RhSi (space group Pnma), Co dissolved, rich limits set by the pure elements or spontaneous vacancies, ignoring other compounds by PBEsol on r2SCAN geometries (remark: the same calculation in r2SCAN missed its lab check) → equilibrium E$_a$ for Si-vacancy-assisted diffusion from the ground-state site, Rh-rich 2.60 eV, Q (V_Si mechanism, equilibrium, Si-rich, from the most stable site) 7.92 eV
Al(C$_2$H$_5$)F* → AlF* + C$_2$H$_5$* on Al/Ru-terminated RuAl(110) by harmonic transition-state theory on rev-vdW-DF2 (remark: this method missed its lab check on barriers) → log10 k$_{fwd}$ (s⁻¹) at 200 °C 11.4, log10 k$_{fwd}$ (s⁻¹) at 300 °C 11.5, log10 k$_{fwd}$ (s⁻¹) at 400 °C 11.6, 300 °C reverse rate constant per site at unit coverages, log10(k/s⁻¹) 8.5
Ge (space group Fd$\bar{3}$m), Au_Ge at the perfect screw dislocation, Burgers vector 1/2⟨110⟩, line along ⟨110⟩, core structure: glide set, reconstructed with a double period, one defect per 16.1 Å of line by r²SCAN → shortest interatomic distance to Au at the core in charge state -1 2.46 Å, Löwdin charge on Au at the dislocation core in charge state -1 0.67 e, distance from the dislocation core center to the most stable site, q = -1 3.0 Å, excess Voronoi volume of its most stable site in the clean dislocation core, for charge state -1 5.4 %
SiBrI/ZrSi$_2$(021) (c < a < b setting, Si-terminated) by optB88-vdW//rev-vdW-DF2 (remark: the same calculation in rev-vdW-DF2 missed its lab check) → ΔE$_{form}$ (ref. HBr(g), SiH$_4$(g), HI(g), H$_2$(g)) -2.60 eV
uncovered (110) face of molybdenum, Co atom (bonded to 5 C, and to 4 Mo of the surface) of intact adsorbed CoCp2, coverage 0.89 per nm² by RPBE ΔSCF on r2SCAN+rVV10 geometries (remark: not checked against measurements; partly dissociated, with a bond stretched by over 18%; less sure for a transition metal in a compound) → core-level Co 2p3/2 binding-energy shift (relative to Co bonded to 7 C in gaseous CoCp(CO)2, after adding the adsorbate-free surface's work function) -3.23 eV
BeTe (space group F$\bar{4}$3m), in shear on (111) along [1-10], other stresses relaxed by PBEsol → τ$_{true}$(γ = 21%) 5.74 GPa, τ$_{true}$(γ = 24.5%) 6.25 GPa, τ$_{true}$(γ = 28%) 6.62 GPa, τ$_{true}$(γ = 31.5%) 6.89 GPa, τ$_{true}$(γ = 35%) 7.02 GPa, τ$_{true}$(γ = 38.5%) 7.03 GPa
cubic BAs (space group F-43m), Mn on B's site, net spin 4 μB at charge 0 and 5 μB at charge -1 by HSE06 (remark: such values missed their lab check) → relaxation energy in charge state 0, from the equilibrium geometry of charge state -1 0.09 eV, mean number of phonons emitted (Huang–Rhys factor) on relaxing in charge state 0 from the charge -1 geometry 4.1, effective vibrational energy ħΩ of the charge 0 state along the 0/-1 configuration coordinate 21 meV, relaxation energy in charge state -1, from the equilibrium geometry of charge state 0 0.09 eV, mean number of phonons emitted (Huang–Rhys factor) on relaxing in charge state -1 from the charge 0 geometry 4.3, effective vibrational energy ħΩ of the charge -1 state along the 0/-1 configuration coordinate 22 meV
wurtzite AlN, $\mathrm{Au_{Al}}$ defect, net spin 2 μB at charge +2 and 3 μB at charge +1 by HSE06 (remark: such values missed their lab check) → relaxation energy in charge state +2, from the equilibrium geometry of charge state +1 0.56 eV, mean number of phonons emitted (Huang–Rhys factor) on relaxing in charge state +2 from the charge +1 geometry 24, effective vibrational energy ħΩ of the charge +2 state along the +2/+1 configuration coordinate 16 meV, relaxation energy in charge state +1, from the equilibrium geometry of charge state +2 0.87 eV, mean number of phonons emitted (Huang–Rhys factor) on relaxing in charge state +1 from the charge +2 geometry 33, effective vibrational energy ħΩ of the charge +1 state along the +2/+1 configuration coordinate 22 meV
GaN (wurtzite), Li content 4.17% and Ti content 8.33% of cation sites, stress-free, one quasi-random Ga42Ti4Li2N48 cell, uniform polarization reversal through the layered hexagonal structure by HSE06 on r2SCAN+rVV10 geometries → calculated bandgap (at the transition state) 2.74 eV
orthorhombic antipolar Hf$_{0.5}$Zr$_{0.5}$O$_2$ (space group No. 61, Pbca) containing gallium on 12.5% of its cation sites and charge-balancing oxygen vacancies on 3.12% of its O sites, clamped to the polar phase's (001) plane at +2% biaxial strain, in its own lowest orientation, one quasi-random Hf14Zr14Ga4O62 cell by PBEsol (remark: not checked against measurements) → shortest edge length of the pseudo-cubic unit cell 4.898 Å, middle pseudocubic lattice parameter 5.114 Å, pseudocubic long-axis length 5.349 Å
RhCl(PF₃)₂* → RhCl(PF₃)* + PF₃* on Rh(111) precovered with 11.4 Al atoms/nm², A = 1.57 nm² by r2SCAN+rVV10//rev-vdW-DF2 (remark: the same calculation in rev-vdW-DF2 missed its lab check on clean surfaces' barriers; the surface itself rearranges; counts from the reactant's rearranged layer; the top may be too high, as its layer is in a higher form than the reactant's; the search may have missed a lower arrangement of the layer; the slab's lower magnetic state isn't used; the clean surface's value is doubtful) → ΔE$_a$,app (covered − clean), with gas-phase reference states 0.01 eV
m-ZrO$_2$, $\mathrm{Sb_{Zr}}$ defect, charge +1, no free-carrier scattering, 1e20 defects/cm³ by HSE06 (partly with r2SCAN force constants) + T-matrix and Boltzmann transport (remark: the same calculation in r2SCAN missed its lab check on dopants that give free carriers; the host's anharmonic force constants fit less well than usual) → average phonon-defect scattering rate at 8 THz due to the mass difference only 8.6 ns⁻¹
beta-Ga$_2$O$_3$, $\mathrm{V_{Ga}}$–$\mathrm{S_{O}}$ pair, on the Ga site with 4 O neighbours at a mean 1.84 Å and the O site with 3 Ga neighbours at a mean 1.87 Å, net spin 1 μB at charge 0 and 0 μB at charge -1 by HISS (remark: the same atoms are lower as another defect; such values missed their lab check) → relaxation energy in charge state 0, from the equilibrium geometry of charge state -1 1.35 eV, mean number of phonons emitted (Huang–Rhys factor) on relaxing in charge state 0 from the charge -1 geometry 43, effective vibrational energy ħΩ of the charge 0 state along the 0/-1 configuration coordinate 27 meV, relaxation energy in charge state -1, from the equilibrium geometry of charge state 0 1.42 eV, mean number of phonons emitted (Huang–Rhys factor) on relaxing in charge state -1 from the charge 0 geometry 43, effective vibrational energy ħΩ of the charge -1 state along the 0/-1 configuration coordinate 29 meV
near-interface O vacancy in Al$_2$O$_3$/Al$_{0.25}$Ga$_{0.75}$N(0001), 4.8 Å into the amorphous Al2O3 from interface 1, the Ga face, (0001), of Al0.25Ga0.75N against Al2O3, total charge 0, reaction: the O vacancy + H2 → 2 H on its cations by r²SCAN (remark: one path at one site in one model; not checked against measurements) → forward activation energy 0.72 eV
TiAlN2 (space group I41/amd), S trapped at a vacancy of Al by r2SCAN+rVV10 on rescaled r2SCAN geometries (remark: not checked against measurements; the small cell strains the interstitial, raising its energy; the lone vacancy reconstructs, with one Ti atom moved from its own site to a site of Al) → log10 of the vacancy concentration per host atom required to trap 50% of the S at 100 °C -16.7, log10 of the vacancy concentration per host atom required to trap 50% of the S at 400 °C -9.4, log10 of the vacancy concentration per host atom required to trap 50% of the S at 800 °C -5.9
SiH3(NMe2) adsorbed on hydroxylated tetragonal SrTiO3(001), SrO-ended, with 3.3 OH that bridge two Sr and 3.3 lattice OH per nm², coverage 0.83 per nm², intact by RPBE-D3//r2SCAN+rVV10 (remark: not checked against measurements; the real surface's reconstruction is left out; the surface is metastable, as it has a lower form; a bond of the surface opens) → ΔE$_{ads}$ (negative means binding) -1.06 eV
Al$_{0.25}$Ga$_{0.75}$As/GaAs(001) with the Al$_{0.25}$Ga$_{0.75}$As coherently strained to the substrate, Ga atom (bonded to 4 As at 2.44 to 2.49 Å; 2.5 Å from the defect's centre; 6.3 Å into the Al0.25Ga0.75As from the interface) at interstitial H (charge -1; 4.8 Å into the Al0.25Ga0.75As from the interface) in a stack by HSE06 ΔSCF (remark: atoms' shifts narrowly missed their lab check; one small model of the interface; the alloy is an ordered stand-in) → ΔBE (Ga 2p, same atom, with defect minus without) -0.37 eV
sapphire (Al$_2$O$_3$), $\mathrm{Mg_{Al}}$–$\mathrm{Ca_{Al}}$ pair, in its lowest form at each charge by HSE06 (remark: the supercell may bias an open shell's anisotropy; not checked against measurements) → strain derivative of the defect formation energy, dE_f/dε, for biaxial tension in the (001) plane, q = -1, E$_F$ at the VBM -552 meV/%, strain derivative of the defect formation energy for uniaxial stress along [100] (tensile strain positive), charge state -1, E$_F$ at the VBM, minimum over defect orientations -239 meV/%, upper limit over orientations of the formation energy vs. tensile strain slope, uniaxial stress along [100], charge -1, Fermi energy at the valence band edge -164 meV/%
amorphous In-Ga oxide (In:Ga = 1:1), Ga atom (bonded to 4 O; 3.58 Å from the defect) at interstitial H (charge +1; as a hydroxyl; nearest metals Ga at 2.5 Å, In at 2.6 Å, Ga at 2.6 Å, Ga at 2.7 Å and In at 2.8 Å) by HSE06 on r2SCAN geometries (remark: such values missed their lab check; a learned potential made the glass; includes a lasting rearrangement of the glass) → gallium-71 quadrupolar coupling C_Q 14.1 MHz
AbC AcB-stacked antiparallel bilayer MgCl$_2$, sites lettered from the bottom, anions in capitals by r2SCAN+rVV10 (remark: not checked against measurements; the conduction edge is a shallow state that may depend on the vacuum's width) → calculated bandgap 6.81 eV
luzonite-type Ga$_3$AlAs$_4$, $\mathrm{Mg_{Al}}$ defect, an ordered alloy by HSE06 (remark: not checked against measurements) → most positive stable charge state 0.00 e, minimum stable charge q$_{min}$ -1 e
intermediate in the aqueous cleavage of the Si-C bond of Si(OH)3-CH3 (a cluster model of a low-k organosilicate) by F⁻, 1 further explicit water, etchant at 1 mol/L, associative path; at this point: adduct by B3LYP-D4/C-PCM → Si(central)–C(leaving) bond length 1.880 Å, new Si–F bond length 1.809 Å, ∠(new bond, bond to LG) 89 °
tetragonal PbTiO$_3$ (space group P4mm), $\mathrm{Ca_{Pb}}$ defect by r²SCAN → calcium Bader net charge at a total defect charge of 0 1.63 e
pristine NiSi(010) in the Pnma setting with b as the smallest lattice parameter, C atom (bonded to 3 H and Si; one of 6 alike) of intact adsorbed SiMe3(NHSiMe3), coverage 0.44 per nm² by PBEsol ΔSCF on r2SCAN+rVV10 geometries (remark: its lab check passed, but had no case like this; the thin slab distorts; the surface is metastable, as it has a lower form; at best metastable, as a reacted form is lower) → C 1s binding energy (referenced to the Fermi level, calibrated to one measured line) 284.09 eV